Simulation summary

compound	symmetry	case	theory	remark	result
rhombohedral Al5Ga2P4As3	R3m, no. 160	phosphorus-site selenium (SeP) (site 3 of 4), 1 out of 16	DFT-HSE06	-	theoretical maximum bandgap in the neighbourhood of the Fermi energy 1.395 eV; theoretical E_LUMO − E_HOMO 0.000 eV
monoclinic PbInBa2P (010) surface	P2_1/m, no. 11	film 4.7 angstroms in thickness	DFT-r2SCAN	-	electron affinity (EA) 1.91 eV
HgGd	-	thin film exposing the (110) face, roughly 13 Å in thickness, outermost Gd sites occupied by La	DFT-HSE06	-	theoretical E_gap 0.00 eV
hexagonal SnGaZr4C2	P-6m2, no. 187	neutral zirconium-on-gallium antisite defect (ZrGa), supercell size: 32 atoms, reference: pure elements	DFT-HSE06	doubtful: it includes the strain energy of another functional's geometry	energy of formation 2.20 eV
tetragonal Zr4HfC5	I4/mmm, no. 139	-	DFT-r2SCAN	-	electronic DOS in a window of about ±0.2 eV centered on the Fermi energy 0.120 states/eV per atom
Mg4Rh3Cu	I4/mmm	(100) surface, 6.6 Å film	r2SCAN+rVV10	doubtful: it includes the strain energy of another functional's geometry	γ_surf 1.79 J/m^2
Ba3ScO	Pm-3m	-	DFT-r2SCAN	-	theoretical E_gap 0.00 eV
Ruddlesden-Popper Ba2SnO4	I4/mmm	(100) surface, 8.3 Å film	DFT-r2SCAN	-	γ_surf 0.94 J/m^2
rhombohedral Al2Hf5N3	R-3m, no. 166	neutral vacancy on the nitrogen sublattice (VN) (site 1 of 2), 40-site supercell	DFT-PBEsol	-	electronic DOS in a window of about ±0.4 eV centered on the Fermi energy 0.446 states/eV per atom
trigonal Cr2S3Se	P3m1, no. 156	neutral vacancy on the selenium sublattice (VSe), supercell size: 24 atoms, reference: pure elements	rVV10	doubtful	energy of formation 1.54 eV
monoclinic Bi2Ba2S5 (110) surface	C2/m, no. 12	film 9.7 angstroms in thickness	r2SCAN+SOC	-	electron affinity (EA) 2.61 eV
tetragonal SnCd4S5	I4/mmm, no. 139	-	rev-vdW-DF2	doubtful: it includes the strain energy of another functional's geometry	E_form -0.64 eV per atom